Computed values

Formula  System  Functional  Remark  Core-level Hf 4f7/2 binding-energy shift (relative to the substrate's own line) [eV]
hydroxylated monoclinic HfO2(-111), with 2.3 terminal OH, 2.3 bridging OH and 2.3 H2O per nm²  surface Hf atom (bonded to 7 O, and to F of the adsorbate; 2.4 Å below the adsorbate-free surface's top heavy atom) beside intact adsorbed MoF6, coverage 0.76 per nm²  HSE06 ΔSCF on r²SCAN+rVV10 geometries  its lab check passed, but had no case like this; a bond of the surface opens; less sure for a transition metal in a compound  0.56